DFT results

compound; symmetry; method; result
Pt₅Ni; I4/mmm, #139; r²SCAN; "volumetric mass density 19.47 g/cm^3; energy relative to competing phases 30 meV atom⁻¹; cohesive energy (E_coh) 5.55 eV per atom; D(E_F) 1.14 per eV per atom"
TiBi₄S₈; F4̄3m, #216; r²SCAN; "volumetric mass density 5.18 g/cm^3; energy relative to competing phases 68 meV atom⁻¹; cohesive energy (E_coh) 3.49 eV per atom"